crystal & space group & case & method & remark & result \\
\hline
Si & Fd-3m & recoiling Si atom, bonded to 4 Si, 144-atom cell at 0 K, kicked about 3° off [-2-1-1], 59° from pointing at a bonded neighbour, on a line that passes 0.8 Å from the Si atom 4.4 Å ahead, one trajectory after a recoil of 11.9 eV & r2SCAN molecular dynamics & - & primary knock-on atom (PKA) kinetic energy E$_{k}$ at a simulation time of 3.75 fs 11.28 eV; primary knock-on atom (PKA) kinetic energy E$_{k}$ at a simulation time of 5.03 fs 10.88 eV; primary knock-on atom (PKA) kinetic energy E$_{k}$ at a simulation time of 7.66 fs 9.95 eV; primary knock-on atom (PKA) kinetic energy E$_{k}$ at a simulation time of 11.84 fs 8.63 eV; primary knock-on atom (PKA) kinetic energy E$_{k}$ at a simulation time of 16.32 fs 7.66 eV; primary knock-on atom (PKA) kinetic energy E$_{k}$ at a simulation time of 24.39 fs 6.11 eV \\
Si3N4 & - & recoiling N atom, β-Si3N4 structure, on a threefold axis, bonded to 3 Si, 182-atom cell at 0 K, kicked about 3° off [-1010], 50° from pointing at a bonded neighbour, on a line that passes 1.3 Å from the Si atom 1.1 Å ahead, one trajectory after a recoil of 14.3 eV & r2SCAN molecular dynamics & - & primary knock-on atom (PKA) kinetic energy E$_{k}$ at a simulation time of 2.43 fs 12.59 eV; primary knock-on atom (PKA) kinetic energy E$_{k}$ at a simulation time of 4.18 fs 10.25 eV; primary knock-on atom (PKA) kinetic energy E$_{k}$ at a simulation time of 5.13 fs 9.02 eV; primary knock-on atom (PKA) kinetic energy E$_{k}$ at a simulation time of 8.36 fs 6.24 eV; primary knock-on atom (PKA) kinetic energy E$_{k}$ at a simulation time of 12.24 fs 4.16 eV; primary knock-on atom (PKA) kinetic energy E$_{k}$ at a simulation time of 17.06 fs 2.71 eV \\
SiC & P6$_{3}$mc, hexagonal & struck Si lattice atom, 4H polytype, on one of the polytype's inequivalent sites, bonded to 4 C, 192-atom cell at 0 K, kicked about 3° off the line of one of its bonds, away from that neighbour, 69° from pointing at a bonded neighbour, 69° from the c axis, on a line that passes 1.6 Å from the C atom 3.2 Å ahead, one trajectory after a recoil of 24.8 eV & r2SCAN molecular dynamics & - & primary knock-on atom (PKA) kinetic energy E$_{k}$ at a simulation time of 3.45 fs 23.01 eV; primary knock-on atom (PKA) kinetic energy E$_{k}$ at a simulation time of 5.18 fs 21.48 eV; primary knock-on atom (PKA) kinetic energy E$_{k}$ at a simulation time of 7.87 fs 19.07 eV; primary knock-on atom (PKA) kinetic energy E$_{k}$ at a simulation time of 11.68 fs 15.07 eV; primary knock-on atom (PKA) kinetic energy E$_{k}$ at a simulation time of 17.05 fs 8.88 eV; primary knock-on atom (PKA) kinetic energy E$_{k}$ at a simulation time of 25.52 fs 3.52 eV \\
HfO$_{2}$ & - & struck O lattice atom, monoclinic baddeleyite structure, axes a < b < c, β = 99°, bonded to 4 Hf, 192-atom cell at 0 K, kicked about 3° off [001], 50° from pointing at a bonded neighbour, on a line that passes 0.2 Å from the O atom 2.6 Å ahead, one trajectory after a recoil of 20.6 eV & r2SCAN molecular dynamics & may be off, as a trajectory didn't conserve energy well & primary knock-on atom (PKA) kinetic energy E$_{k}$ at a simulation time of 2.88 fs 19.06 eV; primary knock-on atom (PKA) kinetic energy E$_{k}$ at a simulation time of 3.62 fs 18.16 eV; primary knock-on atom (PKA) kinetic energy E$_{k}$ at a simulation time of 5.98 fs 14.20 eV; primary knock-on atom (PKA) kinetic energy E$_{k}$ at a simulation time of 8.74 fs 9.33 eV; primary knock-on atom (PKA) kinetic energy E$_{k}$ at a simulation time of 12.18 fs 6.03 eV; primary knock-on atom (PKA) kinetic energy E$_{k}$ at a simulation time of 19.37 fs 3.23 eV \\